Simulation summary

crystal & space group & case & functional & remark & result \\
\hline
Rb2TlSbO4 & Imm2 & lattice fixed to that of Rb2TlPO4 & HSE06+BSE & - & E_B of the lowest-lying direct exciton 0.786 eV; energy of the lowest optically active exciton 3.257 eV; real part of the complex refractive index at 589 nm with excitonic effects 2.216 \\
Ni-Cu-Al compound NiCu2Al3 & P-3m1 & - & rSCAN & - & calculated band-gap energy 0.00 eV \\
MgHg3TeSe3 & Cm & - & r2SCAN meta-GGA & - & Mg-site bond length averaged over the 4 nearest neighbours 2.635 Å \\
barium strontium gold oxide Ba4SrAu2O8 & I4/mmm & - & TASK & - & harmonic average of the effective mass of holes over crystal directions 1.895 m₀ \\
Ga4As2BiP & I-4 & - & r2SCAN meta-GGA & - & mean atomic volume 24.1 Å^3/atom \\
Pd-Ni-Zn-Cd compound Pd2Ni4ZnCd5 & I4/mmm & under 4.5 GPa & PET-OMAD-S (machine-learned potential) & without LO-TO splitting & highest phonon wavenumber at q = 0 (without LO–TO splitting) 247 cm⁻¹ \\
calcium iron oxide CaFeO4 & I-4 & lattice fixed to that of CaRuO4 & PBEsol+DMFT & - & largest paramagnetic-state d-shell local moment at long times 1.580 μB; instantaneous d-shell moment (maximum over sites) 2.196 μB \\
Na2RuZnC6N6 & Fm-3m & - & rSCAN & - & calculated band-gap energy 3.23 eV \\
SbOCl2Br & C2/m & - & r2SCAN meta-GGA & - & calculated smallest direct gap 1.329 eV \\
W-Pt compound WPt3 & Pm-3m & - & HSE06 hybrid DFT & without LO-TO splitting & highest phonon wavenumber at q = 0 (without LO–TO splitting) 165 cm⁻¹ \\
calcium tin bromide CaSn2Br6 & R-3m & - & rVV10 & - & C33 22.34 GPa; C44 7.91 GPa; polycrystalline Poisson's ratio ν (Hill average) 0.305 \\
cesium carbide CsC & Immm & - & HSE06 hybrid DFT & - & mass per unit volume 3.377 g cm⁻³; average distance from each atom to its closest neighbor 2.299 Å; lattice constant a 5.325 Å; lattice constant b 6.561 Å; c lattice constant 8.159 Å; Cs-site bond length averaged over the 6 nearest neighbours 3.392 Å \\
Ca3LaFe4C4 & I4mm & - & HSE06 hybrid DFT & - & lowest zone-center optical phonon frequency (negative if imaginary) 88.90 cm⁻¹ \\
Mg-Rh-Ag compound Mg6RhAg & I4/mmm & - & PET-OMat-S (machine-learned potential) & - & B_0 51 GPa \\
platinum lead germanide Pt10PbGe & P-1 & - & r2SCAN meta-GGA & - & mean atomic volume 16.1 Å^3/atom \\
Rb2PbF2Cl2 & I4/mmm & - & HSE06 hybrid DFT & - & mean atomic volume 28.6 Å^3/atom \\